First-principles data

When Be2S3SeZn2 (#156) is calculated with PBE, the lowest optical phonon frequency at Γ (imaginary shown as negative) is 51.24 cm⁻¹, the mean clamped-ion dielectric constant is 5.875, the isotropically averaged refractive index n(λ → ∞) is 2.424 and the birefringence Δn (n_e − n_o) is 0.032.
We ran HSE06 on VHf2NbO8 (Cmm2) and found that its magnetic moment per atom is 0.17 μ_B/atom.
We ran SevenNet-l3i5 (machine-learned potential) on Fe6MnPdPt2 (#99) (uniaxially strained by +1% along [001], zero transverse strain) (remark: doubtful: it relaxed to a cell whose proportions differ from the given one's by over 8%) and found that its strain energy is 1.086 meV per atom and its uniaxial tensile stress (negative in compression) is 2.695 GPa.
We ran PBE on SnSi4C5 (R3m) (at 12 GPa) and found that its V/N is 11.0 A^3/atom.
When C2SiW (#156) (+0.75% (0001) biaxial strain) is calculated with PET-OMat-S (machine-learned potential), the lowest optical phonon frequency at Γ (imaginary shown as negative) is 145.3 cm⁻¹.
When InSe (#58) is calculated with PBEsol, the Θ_D (elastic) is 197.7 K. Experiment gives InSe (hexagonal) a Debye temperature of 190 K.
We ran PBEsol on Ga3InO6 (#148) (R-3 configuration, 12% heteroatomic pairs) and found that its ΔH_f is -1.86 eV per atom.
When BaO6PbZr2 (#25) (-0.8% strain applied along the [001] axis) is calculated with LAK (remark: doubtful), the hole effective mass (harmonic mean over directions) is 1.711 m_0.
We ran PBE on As3BIn2 (#156) (+0.5% strain applied along the [0001] axis) and found that its calculated energy gap is 0.00 eV.
When AlNPSb (#156) is calculated with r2SCAN, the average DOS within approximately ±0.2 eV of the Fermi level is 0.276 states/eV per atom.
We ran PBEsol on AlAs3Ga2 (#156) (+2.4% (0001) biaxial strain) and found that its calculated min. direct gap is 0.253 eV.
When Sb8Se3Te (#156) (-3.6% (0001) biaxial strain) is calculated with r2SCAN, the average DOS within approximately ±0.4 eV of the Fermi level is 0.375 states/eV per atom, the strain energy is 18.01 meV per atom and the direction-averaged in-plane stress σ_ip (positive for tension) is -2.811 GPa.